Simulation summary

We ran transition-state theory on optB88-vdW//r2SCAN+rVV10 on the reaction [C6H6N]* + MoOCl4 → Cl* + [C6H6N]MoOCl3 at a full inhibitor layer of aniline (bound by aniline → C6H6N* + ½ H2; 4.5 per nm²) on bare TiN(100) surface (1.78 nm² cell, gas at 10 Pa) (remark: not checked against measurements; an unconfirmed saddle; other bonds change too; with estimated vibrations) and found that its decadic logarithm of the reverse reaction rate constant, k in s⁻¹, at 400 °C is 8.7 and its log10 of the reaction probability at 400 °C is -3.8. When the reaction C2H3O2* + H2O → AcOH + OH* at a full inhibitor layer of acetic acid (bound by AcOH + OH* → C2H3O2* + H2O; 4.1 per nm²) on a-TiO₂ with an OH site density of 4.1 sites/nm² (1.46 nm² cell, gas at 10 Pa) is calculated with transition-state theory on ωB97M-V//r2SCAN+rVV10 (remark: r2SCAN+rVV10 missed its lab check on layers' densities and losses; one patch of a glass that a learned potential made), the decadic logarithm of the reverse reaction rate constant, k in s⁻¹, at 250 °C is 12.1, the activation energy from the local Arrhenius slope for gaseous product desorption at 250 °C is 1.24 eV, the 250 °C desorption rate constant of the gaseous product, as log10(k/s⁻¹) is 5.6 and the log10 of the reaction probability at 250 °C is -4.6. We ran transition-state theory on ωB97M-V//r2SCAN+rVV10 on the reaction [C2H3O2]* + HfCl4 → Cl* + [C2H3O2]HfCl3* at a full inhibitor layer of acetic acid (bound by AcOH + OH* → C2H3O2* + H2O; 6.7 per nm²), less one molecule per cell, on a-HfO₂ with an OH site density of 6.7 sites/nm² (1.19 nm² cell, gas at 10 Pa) (remark: not checked against measurements; an unconfirmed saddle; in the adsorbed product the ligand only bridges to the surface; one patch of a glass that a learned potential made; with estimated vibrations) and found that its decadic logarithm of the reverse reaction rate constant, k in s⁻¹, at 250 °C is -0.1. When the reaction MoCl5 → MoCl4* + Cl* at a full inhibitor layer of acetylacetone (enol) (bound by Hacac → C5H7O2* + H*; 2.6 per nm²), less one molecule per cell, on clean C54-TiSi₂(001) surface (1.57 nm² cell, gas at 10 Pa) is calculated with transition-state theory on optB88-vdW//r2SCAN+rVV10 (remark: not checked against measurements; from a constrained structure, not a true saddle; other bonds change too; the inhibitors move aside, over an unknown barrier; the slab has a lower form; with estimated vibrations), the decadic logarithm of the reverse reaction rate constant, k in s⁻¹, at 400 °C is 6.6. When the reaction Ta(NMe2)5 → Ta(NMe2)4* + NMe2* (Ta(NMe2)5 = pentakis(dimethylamido)tantalum) at a full inhibitor layer of butanethiol (bound by BuSH → C4H9* + S* + ½ H2; 2.7 per nm²) on clean W(110) (1.48 nm² cell, gas at 10 Pa) is calculated with transition-state theory on optB88-vdW//r2SCAN+rVV10 (remark: not checked against measurements; a product has no bond to the surface, and might desorb; an unconfirmed saddle; the inhibitors move aside, over an unknown barrier; with estimated vibrations), the decadic logarithm of the reverse reaction rate constant, k in s⁻¹, at 250 °C is 4.1. We ran transition-state theory on HSE06-D3(BJ)//r2SCAN+rVV10 on the reaction O-H* + Ru(PhEt)(Et-chd) → O-Ru(PhEt)(Et-chd·H)* (Ru(PhEt)(Et-chd) = (1-ethyl-1,4-cyclohexadiene)(ethylbenzene)ruthenium) on Cu₂O(100) surface bearing 5.6 bridging OH groups per nm², representing the native oxide of copper (1.43 nm² cell, gas at 10 Pa) (remark: r2SCAN+rVV10 missed its lab check on sticking probabilities; a lower path may exist) and found that its decadic logarithm of the reverse reaction rate constant, k in s⁻¹, at 250 °C is 4.6. When the reaction Si(nPr)Cl3 → SiC3H7Cl* + Cl* + Cl* (in which further bonds part too; Si(nPr)Cl3 = trichloro(propyl)silane) on clean Ru(0001) (1.01 nm² cell, gas at 10 Pa) is calculated with transition-state theory on optB88-vdW//r2SCAN+rVV10 (remark: r2SCAN+rVV10 missed its lab check on sticking probabilities; other bonds change too), the decadic logarithm of the reverse reaction rate constant, k in s⁻¹, at 250 °C is -16.1. When the reaction O-H* + InMe3 → O-InMe2* + CH4 (InMe3 = trimethylindium) on amorphous Al2O3 with 7.2 OH per nm² (1.11 nm² cell, gas at 10 Pa) is calculated with transition-state theory on rev-vdW-DF2//r2SCAN+rVV10 (remark: this method missed its lab check on sticking probabilities; one patch of a glass that a learned potential made; the slab has a lower form; with estimated vibrations), the decadic logarithm of the reverse reaction rate constant, k in s⁻¹, at 250 °C is -2.3 and the log10 of the reaction probability at 250 °C is 0.0.